Simulation summary

compound, case, method, remark, result
hydrogenated amorphous silicon carbonitride (SiCN:H) with 21% H (modelled as Si46N32C26H28), "one H2O molecule, at one cell's lowest site, centred 2.06 Å from the nearest atom of the undisturbed glass, closest contact H to N 1.80 Å, at rest", r²SCAN+rVV10, "the glass is a bond-switching model; for the intact gas, which may also react with the glass", 7th highest harmonic frequency from the guest-only partial Hessian 190 1/cm; 8th highest harmonic frequency from the guest-only partial Hessian 150 1/cm; 9th highest harmonic frequency from the guest-only partial Hessian 110 1/cm
"a-SiC:H (42 at.% H, Si40C44H60)", "one NH3 molecule, energetically preferred site in one glass model, centered 2.28 Å from the nearest atom of the unperturbed network, closest approach H–H at 1.97 Å, guest at rest", r²SCAN+rVV10, the glass is a bond-switching model, highest harmonic frequency from the guest-only partial Hessian 3560 1/cm; rigid-host harmonic frequency ω of guest mode 2 (in descending order of frequency) 3510 1/cm; 3rd highest harmonic frequency of the guest (host atoms fixed) 3400 1/cm; 4th highest harmonic frequency from the guest-only partial Hessian 1630 1/cm; 5th highest harmonic frequency from the guest-only partial Hessian 1630 1/cm; 6th highest harmonic frequency from the guest-only partial Hessian 1120 1/cm
amorphous Si42C10O64 cell representing H-free SiOC with 9 at.% C, "one triplet O2 molecule, energetically preferred site in one glass model, centered 3.08 Å from the nearest atom of the unperturbed network, closest approach O–O at 3.02 Å, guest at rest", r²SCAN+rVV10, the glass is a bond-switching model; the search can miss sites where the gas takes an electron or reacts, highest harmonic frequency from the guest-only partial Hessian 1640 1/cm; rigid-host harmonic frequency ω of guest mode 2 (in descending order of frequency) 90 1/cm; 3rd highest harmonic frequency of the guest (host atoms fixed) 70 1/cm; 4th highest harmonic frequency from the guest-only partial Hessian 50 1/cm; 5th highest harmonic frequency from the guest-only partial Hessian 40 1/cm
hydrogenated amorphous carbon (a-C:H) with 36% H (modelled as C96H54), "one CH4 molecule, at one cell's lowest site, centred 2.8 Å from the nearest atom of the undisturbed glass, closest contact H to H 2.33 Å, at rest", r²SCAN+rVV10, the glass is a bond-switching model, 7th highest harmonic frequency from the guest-only partial Hessian 1320 1/cm; 8th highest harmonic frequency from the guest-only partial Hessian 1310 1/cm; 9th highest harmonic frequency from the guest-only partial Hessian 1300 1/cm; 10th highest harmonic frequency from the guest-only partial Hessian 200 1/cm; 11th highest harmonic frequency from the guest-only partial Hessian 170 1/cm; 12th highest harmonic frequency from the guest-only partial Hessian 160 1/cm
organosilicate glass (SiCOH) with one methyl group to three Si (modelled as Si30C10O55H30), "one NH3 molecule, at one cell's bottleneck, in a ring of 13 Si and 13 O atoms, centred 1.11 Å from the nearest atom of the undisturbed glass, closest contact H to H 2.08 Å, at the transition state", r²SCAN+rVV10, "the glass is a bond-switching model; a lower path may be missing; the top is approximate, as no saddle converged", 7th highest harmonic frequency from the guest-only partial Hessian 360 1/cm; 8th highest harmonic frequency from the guest-only partial Hessian 320 1/cm; 9th highest harmonic frequency from the guest-only partial Hessian 210 1/cm; 10th highest harmonic frequency from the guest-only partial Hessian 180 1/cm; 11th highest harmonic frequency from the guest-only partial Hessian 140 1/cm
densified glassy SiO2, "one CO molecule, saddle point at a single cell's diffusion bottleneck, in an Si8O8 ring, centered 1.67 Å from the closest atom of the guest-free glass, closest contact d(C–O) = 2.42 Å", r²SCAN+rVV10, the glass is a bond-switching model, highest harmonic frequency from the guest-only partial Hessian 2120 1/cm; rigid-host harmonic frequency ω of guest mode 2 (in descending order of frequency) 340 1/cm; 3rd highest harmonic frequency of the guest (host atoms fixed) 330 1/cm; 4th highest harmonic frequency from the guest-only partial Hessian 230 1/cm; 5th highest harmonic frequency from the guest-only partial Hessian 200 1/cm
porous low-k organosilicate glass (SiCOH) with two methyl groups per three Si atoms (simulated as Si27C18O45H54), "one He atom, most stable site in a single supercell, center 2.78 Å from the nearest unperturbed host atom, shortest guest–host distance d(He–H) = 2.80 Å, static", r²SCAN+rVV10, the glass is a bond-switching model, highest harmonic frequency from the guest-only partial Hessian 60 1/cm
F-doped silicon oxide (SiOF) with 7 at.% F (amorphous Si36F8O68 model), "one H2O molecule, most stable site in a single supercell, center 2.64 Å from the nearest unperturbed host atom, shortest guest–host distance d(H–O) = 1.91 Å, static", r²SCAN+rVV10, the glass is a bond-switching model, 7th highest harmonic frequency from the guest-only partial Hessian 210 1/cm; 8th highest harmonic frequency from the guest-only partial Hessian 160 1/cm; 9th highest harmonic frequency from the guest-only partial Hessian 80 1/cm